First-principles data

Crystal, Symmetry, Case, Method, Remark, Result
H2Hg2O3, P-3m1, on the lattice of H2Cd2O3, r²SCAN+D3(BJ), without LO-TO splitting, highest Γ-point phonon frequency 3758 cm⁻¹
Sc6As3TeSe2, No. 12, -, r2SCAN meta-GGA, -, electronic DOS in a window of about ±0.4 eV centered on the Fermi energy 0.437 states/eV per atom
Cd2RbBO3BrCl, No. 146, -, r²SCAN+D3(BJ), -, one-third of the trace of the high-frequency dielectric tensor 2.492; polarization-averaged long-wavelength refractive index 1.579; optical birefringence (extraordinary minus ordinary) 0.016
ScLu2TaO7, Cmcm, -, r2SCAN meta-GGA, -, one-third of the trace of the high-frequency dielectric tensor 4.602; polarization-averaged long-wavelength refractive index 2.145
Na2SnGeBr6, R3, -, r2SCAN meta-GGA, -, lowest zone-centre optic mode frequency (negative when imaginary) -68.22 cm⁻¹; polarization-averaged long-wavelength refractive index 2.191
Al6AsSb5, Pmm2, -, PET-MAD-S 1.6 (machine-learned potential), -, bulk modulus 53 GPa
CdBa2O3, No. 71, on the lattice of Sr2CdO3, GW (G0W0 from r²SCAN), -, computed Eg 3.34 eV
Sc2ZnSnO6, R3, -, r2SCAN meta-GGA, -, orientationally averaged effective hole mass (harmonic average) 1.934 m0